First-principles data

AlGa2N3 (Imm2, #44) was studied in r²SCAN, where its net magnetic moment equals 0.00 μB per atom.
HgAl4 (R-3m) was studied in r²SCAN, where its net magnetic moment equals 0.00 μB per atom.